Within HSE06 on r²SCAN geometries, an O atom (neighbours Zn at 1.87 Å (which has 4 O), In at 2.16 Å (6 O), In at 2.25 Å (5 O), In at 2.26 Å (5 O); 2.75 Å from the defect) at an O vacancy (charge +2; the missing O was bonded to 3 In and 1 Zn; nearest metals In at 2.2 Å, In at 2.2 Å, In at 2.4 Å, Zn at 2.9 Å and In at 3.6 Å) in amorphous phase of In-Ga-Zn-O with 2:1:1 cation stoichiometry (remark: such values missed their lab check; a learned potential made the glass; includes a lasting rearrangement of the glass) is found to have an oxygen-17 quadrupolar coupling C_Q of 0.39 MHz and an electric field gradient asymmetry parameter of 0.81.
Within r²SCAN, an O atom (bonded to 1 Ga and 3 Zn; 3.30 Å from the defect) at interstitial H (charge +1; as a hydroxyl; nearest metals Zn at 2.4 Å, Ga at 2.5 Å, Zn at 2.6 Å, Zn at 2.8 Å and Zn at 2.9 Å) in amorphous phase of In-Ga-Zn-O with 1:3:6 cation stoichiometry (remark: such values missed their lab check; a learned potential made the glass) is found to have an oxygen-17 quadrupolar coupling C_Q of 2.61 MHz and an electric field gradient asymmetry parameter of 0.80.
Within r²SCAN, an O atom (bonded to 1 Ga and 2 Zn; 3.08 Å from the defect) at an O vacancy holding two H (charge 0; as two H on metals; the missing O was bonded to 1 In, 1 Ga and 1 Zn; nearest metals Zn at 2.6 Å, In at 2.6 Å, Ga at 2.7 Å, Zn at 2.9 Å and Zn at 3.2 Å) in low-density amorphous InGaZnO4 (5.53 g/cm³) (remark: such values missed their lab check; a learned potential made the glass) is found to have an oxygen-17 quadrupolar coupling C_Q of 4.40 MHz and an electric field gradient asymmetry parameter of 0.21.
Within HSE06 on r²SCAN geometries, an O atom (bonded to 3 Ga; 2.47 Å from the defect) at an O vacancy holding two H (charge 0; as two H on metals; the missing O was bonded to 3 Ga; nearest metals Ga at 1.6 Å, Ga at 1.8 Å, Ga at 2.7 Å, Ga at 2.8 Å and Ga at 3.4 Å) in a-Ga2O3 (remark: such values missed their lab check; a learned potential made the glass) is found to have an oxygen-17 quadrupolar coupling C_Q of 5.84 MHz.
An O atom (bonded to 1 In, 2 Ga and 1 Zn at 1.88 to 2.41 Å) in amorphous phase of In-Ga-Zn-O with 1:4:1 cation stoichiometry (quenched structure 1, no defects) was studied in r²SCAN with semicore states (remark: such values missed their lab check; a learned potential made the glass), where its oxygen-17 quadrupolar coupling C_Q equals -3.57 MHz.
Within r²SCAN, an O atom (bonded to 2 In and 1 Ga; 2.79 Å from the defect) at an O vacancy (charge +2; the missing O was bonded to 1 In and 3 Zn; nearest metals Zn at 1.8 Å, Zn at 2.7 Å, In at 3.1 Å, Zn at 3.5 Å and Ga at 3.6 Å) in amorphous phase of In-Ga-Zn-O with 2:1:2 cation stoichiometry (remark: such values missed their lab check; a learned potential made the glass; includes a lasting rearrangement of the glass) is found to have an oxygen-17 quadrupolar coupling C_Q of 4.77 MHz and an electric field gradient asymmetry parameter of 0.38.
An O atom (bonded to 4 In at 2.08 to 2.34 Å) in a-In2O3 (quenched structure 4, no defects) was studied in r²SCAN (remark: such values missed their lab check; a learned potential made the glass), where its oxygen-17 quadrupolar coupling C_Q equals 2.81 MHz and its electric field gradient asymmetry parameter equals 0.53.
An O atom (bonded to 3 In and 1 Zn; to 4 In without the defect; 3.65 Å from the defect) at interstitial H (charge -1; as a hydroxyl; nearest metals In at 2.5 Å, Zn at 2.7 Å, In at 2.8 Å, In at 2.8 Å and In at 3.1 Å) in amorphous phase of In-Ga-Zn-O with 2:1:3 cation stoichiometry was studied in LAK on r²SCAN geometries (remark: such values missed their lab check; a learned potential made the glass; it may ionize in a larger cell; metals trap two of the electrons, and in HSE06 such forms are almost never as stable as charge +1; includes a lasting rearrangement of the glass), where its oxygen-17 quadrupolar coupling C_Q equals 1.65 MHz.
Within HSE06 on r²SCAN geometries, an O atom (bonded to 1 In, 1 Ga and 1 Zn; 3.54 Å from the defect) at an O vacancy holding one H (charge +1; as H on metal; the missing O was bonded to 1 In, 1 Ga and 1 Zn; nearest metals Ga at 2.0 Å, Zn at 2.0 Å, In at 2.2 Å, In at 3.2 Å and In at 3.3 Å) in amorphous phase of In-Ga-Zn-O with 4:2:3 cation stoichiometry (remark: such values missed their lab check; a learned potential made the glass; includes a lasting rearrangement of the glass) is found to have an oxygen-17 quadrupolar coupling C_Q of 5.43 MHz.
An O atom (bonded to 2 In and 2 Zn; 3.36 Å from the defect) at interstitial H (charge +1; as a hydroxyl; nearest metals Ga at 2.5 Å, Zn at 2.6 Å, In at 2.8 Å, In at 2.8 Å and In at 3.0 Å) in amorphous In-Ga-Zn oxide (In:Ga:Zn = 2:2:1) was studied in HSE06 on r²SCAN geometries (remark: such values missed their lab check; a learned potential made the glass), where its oxygen-17 quadrupolar coupling C_Q equals 3.55 MHz.
Within r²SCAN, an O atom (bonded to 4 In; 1.68 Å from the defect) at interstitial H (charge -1; as a hydroxyl; nearest metals In at 2.7 Å, In at 2.7 Å, In at 2.7 Å, In at 2.8 Å and In at 2.9 Å) in amorphous indium gallium oxide with an atomic In:Ga ratio of 3:1 (remark: such values missed their lab check; a learned potential made the glass; it may ionize in a larger cell; metals trap two of the electrons, and in HSE06 such forms are almost never as stable as charge +1) is found to have an oxygen-17 quadrupolar coupling C_Q of 2.75 MHz and an electric field gradient asymmetry parameter of 0.63.
An O atom (bonded to 1 In and 2 Ga; 3.04 Å from the defect) at interstitial H (charge -1; as a hydroxyl; nearest metals Ga at 2.4 Å, Ga at 2.4 Å, In at 2.5 Å, In at 2.6 Å and Ga at 3.0 Å) in amorphous indium gallium oxide with an atomic In:Ga ratio of 1:5 was studied in HSE06 on r²SCAN geometries (remark: such values missed their lab check; a learned potential made the glass; metals trap two of the electrons, and in HSE06 such forms are almost never as stable as charge +1), where its oxygen-17 quadrupolar coupling C_Q equals 6.35 MHz.
Within r²SCAN, an O atom (bonded to 3 In and 1 Zn; 2.98 Å from the defect) at an O vacancy (charge +2; the missing O was bonded to 3 In and 1 Zn; nearest metals Zn at 1.9 Å, In at 2.3 Å, In at 2.6 Å, In at 2.7 Å and In at 3.2 Å) in amorphous indium zinc oxide with an atomic In:Zn ratio of 2:1 (remark: such values missed their lab check; a learned potential made the glass) is found to have an oxygen-17 quadrupolar coupling C_Q of 2.55 MHz and an electric field gradient asymmetry parameter of 0.81.
An O atom (bonded to 1 In and 2 Zn; to 1 In and 3 Zn without the defect; 2.77 Å from the defect) at an O vacancy (charge +2; the missing O was bonded to 3 In and 1 Zn; nearest metals Zn at 2.1 Å, In at 2.4 Å, In at 2.6 Å, In at 2.7 Å and Zn at 2.8 Å) in amorphous indium zinc oxide with an atomic In:Zn ratio of 1:1 was studied in HSE06 on r²SCAN geometries (remark: such values missed their lab check; a learned potential made the glass), where its oxygen-17 quadrupolar coupling C_Q equals 3.44 MHz.
An O atom (bonded to 2 In and 1 Zn; 3.77 Å from the defect) at an O vacancy (charge 0; the missing O was bonded to 2 In and 1 Zn; nearest metals In at 1.3 Å, In at 2.2 Å, Zn at 2.8 Å, Ga at 3.2 Å and In at 3.5 Å) in amorphous phase of In-Ga-Zn-O with 3:1:1 cation stoichiometry was studied in r²SCAN (remark: such values missed their lab check; a learned potential made the glass; includes a lasting rearrangement of the glass), where its oxygen-17 quadrupolar coupling C_Q equals 4.34 MHz and its electric field gradient asymmetry parameter equals 0.45.
Within r²SCAN, an O atom (bonded to 3 In; 2.83 Å from the defect) at an O vacancy holding one H (charge +1; as H on metal; the missing O was bonded to 3 In and 1 Ga; nearest metals Ga at 2.1 Å, In at 2.2 Å, In at 2.3 Å, In at 2.6 Å and Zn at 3.6 Å) in amorphous phase of In-Ga-Zn-O with 3:2:1 cation stoichiometry (remark: such values missed their lab check; a learned potential made the glass) is found to have an oxygen-17 quadrupolar coupling C_Q of 4.38 MHz and an electric field gradient asymmetry parameter of 0.32.